AgAu (P3m1, trigonal) (superlattice with a 2 + 2 repeat) was studied in DFT-PBEsol (remark: doubtful), where its density of electronic states g(E) within roughly 0.4 eV on either side of the Fermi level equals 0.274 states/eV per atom.
Within DFT-PBEsol, PdPb$_{4}$ (Ccce, orthorhombic) is found to have a formation enthalpy of -0.1 eV per atom.
ordered AlSb$_{0.25}$As$_{0.75}$ (P3m1, trigonal) was studied in DFT-r2SCAN, where its atomic volume equals 24 Å^3/atom.
Within rev-vdW-DF2, a two-dimensional crystal of CoBr$_{2}$ is found to have an electron affinity (EA) of 6.0 eV.
Within WC, HfZrN2 (C2/m) is found to have a formation enthalpy of -2.2 eV per atom.
ordered NiGe$_{0.25}$Si$_{0.75}$ (Pm, monoclinic) was studied in DFT-PBEsol, where its mean nearest-neighbour (NN) distance of nickel for a coordination number of 10 equals 2.483 Å.
Within DFT-PBEsol, a two-dimensional crystal of Bi$_{2}$SeTe$_{2}$ is found to have a calculated band gap of 1.0 eV.
wurtzite CdTe was studied in DFT-PBE, where its ρ$_{calc}$ equals 5.492 g/cm3, its mean nearest-neighbor separation equals 2.866 Å, its lattice parameter along the a axis equals 4.676 Å, its length of lattice vector c equals 7.665 Å and its mean nearest-neighbour (NN) distance of cadmium for a coordination number of 4 equals 2.867 Å. When CdTe (P63mc) is measured, the density is 5.9 g/cm³ (wurtzite, 300 K) and a = 4.57, c = 7.47 Å (hexagonal).
Within DFT-PBE, PdPtGeSi (Pmn2$_{1}$, orthorhombic) (superlattice with a 2 + 2 repeat) is found to have an atomic volume of 16 Å^3/atom.
Within PBE+D3, a sheet of BiSbSTe2 (remark: doubtful) is found to have an ionization energy of 5.1 eV.
ordered CdSnS$_{0.5}$SeTe$_{0.5}$ (Pmm2, orthorhombic) (superlattice with a 2 + 2 repeat) was studied in DFT-PBEsol, where its atomic volume equals 25 Å^3/atom.
ordered Cd$_{0.25}$Hg$_{0.25}$Zn$_{0.5}$Se$_{0.5}$Te$_{0.5}$ (Pm, monoclinic) (superlattice with a 1 + 1 repeat) was studied in Stillinger-Weber (force field), where its bulk modulus B equals 54 GPa.
HfZr2MoC2N2 (Cm) (1 + 1 superlattice) was studied in DFT-r2SCAN, where its formation enthalpy equals -0.9 eV per atom.
ordered TiTa$_{0.5}$Nb$_{0.5}$Ru$_{2}$ (P4/mmm, tetragonal) (superlattice with a 1 + 1 repeat) was studied in DFT-PBEsol, where its density of electronic states g(E) within roughly 0.4 eV on either side of the Fermi level equals 0.705 states/eV per atom.
Within MS2, Ta$_{2}$HfNbV$_{2}$C$_{4}$ (Pm, monoclinic) (superlattice with a 1 + 1 repeat) is found to have a density of electronic states g(E) within roughly 0.4 eV on either side of the Fermi level of 0.309 states/eV per atom.
ordered Hf$_{0.5}$Ti$_{0.5}$VSi$_{4}$ (Amm2, orthorhombic) was studied in DFT (LDA), where its calculated band gap equals 0.0 eV.